* Fe10Re2Y [Immm, No. 71]: PBE average volume per atom 13.1 Å³/atom